* bare buckled-dimer Si(100)-p(2×2) + Br (5.1 nm⁻²), recoil ejection of SiBr from the surface, T = 0 K, supercell area 1.18 nm², one trajectory following a 17.2 eV outward normal recoil of the whole SiBr species, with its Si atom 2.10 Å deeper than the topmost atom and 3 Si–Si bonds to the surface: r²SCAN molecular dynamics rise of the SiBr (at 9.43 fs) 0.52 Å, rise of the SiBr (at 19.32 fs) 1.03 Å, rise of the SiBr (at 29.53 fs) 1.53 Å, rise of the SiBr (at 40.14 fs) 2.00 Å, rise of the SiBr (at 53.14 fs) 2.56 Å, rise of the SiBr (at 64.96 fs) 3.05 Å